Calculations on Bi3O4Br in Pnna with DFT-r2SCAN yield a 4p orbital population per Br atom (occupied states) of 5.6 and a mean energy of the filled bromine 4p states measured from the valence band edge of -1.54 eV.

With DFT-r2SCAN, we obtain for fergusonite holmium niobate a 5d orbital population per Ho atom (occupied states) of 1.1, a mean energy of the filled holmium 5d states measured from the valence band edge of -2.94 eV, a 4d orbital population per Nb atom (occupied states) of 2.6, a mean energy of the filled niobium 4d states measured from the valence band edge of -3.45 eV, a 2p orbital population per O atom (occupied states) of 4.8 and a mean energy of the filled oxygen 2p states measured from the valence band edge of -2.15 eV.

Calculations on SrRhPdAs2 in I-4m2 with DFT-r2SCAN yield a 4p orbital population per As atom (occupied states) of 3.7 and a barycentre of the filled part of the As 4p band referenced to the Fermi energy of -4.11 eV.

Calculations on La4CoBi in C2/m with DFT-r2SCAN yield a 5d orbital population per La atom (occupied states) of 2.3, a barycentre of the filled part of the La 5d band referenced to the Fermi energy of -1.63 eV, a 4f orbital population per La atom (occupied states) of 0.2, a barycentre of the filled part of the La 4f band referenced to the Fermi energy of -1.43 eV, a 3d orbital population per Co atom (occupied states) of 7.8 and a barycentre of the filled part of the Co 3d band referenced to the Fermi energy of -2.03 eV.

With r2SCAN+U, we obtain for LaCu3Rh4O12 in Im-3 a 4d orbital population per Rh atom (occupied states) of 7.0, a barycentre of the filled part of the Rh 4d band referenced to the Fermi energy of -3.31 eV, a 2p orbital population per O atom (occupied states) of 4.9 and a barycentre of the filled part of the O 2p band referenced to the Fermi energy of -4.12 eV.

With r2SCAN+rVV10, we obtain for SiSF2 in Pnna a 3p orbital population per Si atom (occupied states) of 1.0, a mean energy of the filled silicon 3p states measured from the valence band edge of -4.85 eV, a 3p orbital population per S atom (occupied states) of 4.5, a mean energy of the filled sulfur 3p states measured from the valence band edge of -2.01 eV, a 2p orbital population per F atom (occupied states) of 5.6 and a mean energy of the filled fluorine 2p states measured from the valence band edge of -5.09 eV.

Calculations on IrPS in P213 with DFT-r2SCAN yield a 5d orbital population per Ir atom (occupied states) of 7.9, a mean energy of the filled iridium 5d states measured from the valence band edge of -2.61 eV, a 3p orbital population per P atom (occupied states) of 3.3, a mean energy of the filled phosphorus 3p states measured from the valence band edge of -3.84 eV, a 3p orbital population per S atom (occupied states) of 4.4 and a mean energy of the filled sulfur 3p states measured from the valence band edge of -4.36 eV.

Calculations on iron arsenide (FeAs) in P63/mmc with DFT-r2SCAN yield a 3d orbital population per Fe atom (occupied states) of 6.7, a barycentre of the filled part of the Fe 3d band referenced to the Fermi energy of -2.90 eV, a 4s orbital population per As atom (occupied states) of 1.7, a barycentre of the filled part of the As 4s band referenced to the Fermi energy of -11.78 eV, a 4p orbital population per As atom (occupied states) of 3.7 and a barycentre of the filled part of the As 4p band referenced to the Fermi energy of -4.13 eV.

With r2SCAN+rVV10, we obtain for HgCd2Te3 in Cmc21 a 5p orbital population per Te atom (occupied states) of 5.0 and a mean energy of the filled tellurium 5p states measured from the valence band edge of -2.14 eV.

Calculations on Ca5Te3O14 in Cmce with DFT-r2SCAN yield a 5s orbital population per Te atom (occupied states) of 0.7, a mean energy of the filled tellurium 5s states measured from the valence band edge of -9.48 eV, a 5p orbital population per Te atom (occupied states) of 1.2, a mean energy of the filled tellurium 5p states measured from the valence band edge of -5.48 eV, a 2p orbital population per O atom (occupied states) of 5.2 and a mean energy of the filled oxygen 2p states measured from the valence band edge of -2.33 eV.

Calculations on Y2Co(SO4)2(TeO3)2 in P-1 with r2SCAN+U yield a 5p orbital population per Te atom (occupied states) of 1.9, a mean energy of the filled tellurium 5p states measured from the valence band edge of -4.49 eV, a 3p orbital population per S atom (occupied states) of 1.2, a mean energy of the filled sulfur 3p states measured from the valence band edge of -7.00 eV, a 2p orbital population per O atom (occupied states) of 4.9 and a mean energy of the filled oxygen 2p states measured from the valence band edge of -3.36 eV.

Calculations on NaLiIrF6 in P-31c with DFT-r2SCAN yield a 5d orbital population per Ir atom (occupied states) of 6.4, a mean energy of the filled iridium 5d states measured from the valence band edge of -3.31 eV, a 2p orbital population per F atom (occupied states) of 5.6 and a mean energy of the filled fluorine 2p states measured from the valence band edge of -4.54 eV.

Calculations on TiAlGe in P4/nmm with DFT-r2SCAN yield a 4p orbital population per Ge atom (occupied states) of 3.1 and a barycentre of the filled part of the Ge 4p band referenced to the Fermi energy of -3.17 eV.

Calculations on Ba3Pd3Zn in Cmcm with DFT-r2SCAN yield a 5p orbital population per Ba atom (occupied states) of 6.0, a barycentre of the filled part of the Ba 5p band referenced to the Fermi energy of -14.03 eV, a 4d orbital population per Pd atom (occupied states) of 9.6, a barycentre of the filled part of the Pd 4d band referenced to the Fermi energy of -2.77 eV, a 3d orbital population per Zn atom (occupied states) of 10 and a barycentre of the filled part of the Zn 3d band referenced to the Fermi energy of -7.36 eV.

Calculations on La3Ag2Zn7 in R-3m with DFT-r2SCAN yield a 5d orbital population per La atom (occupied states) of 2.9, a barycentre of the filled part of the La 5d band referenced to the Fermi energy of -1.87 eV, a 4f orbital population per La atom (occupied states) of 0.2, a barycentre of the filled part of the La 4f band referenced to the Fermi energy of -1.30 eV, a 4d orbital population per Ag atom (occupied states) of 9.8 and a barycentre of the filled part of the Ag 4d band referenced to the Fermi energy of -5.24 eV.

With DFT-r2SCAN, we obtain for titanium aluminum carbide 312 (Ti3AlC2) in P63/mmc a 3d orbital population per Ti atom (occupied states) of 2.8, a barycentre of the filled part of the Ti 3d band referenced to the Fermi energy of -2.55 eV, a 3p orbital population per Al atom (occupied states) of 2.4, a barycentre of the filled part of the Al 3p band referenced to the Fermi energy of -2.46 eV, a 2p orbital population per C atom (occupied states) of 3.4 and a barycentre of the filled part of the C 2p band referenced to the Fermi energy of -3.28 eV.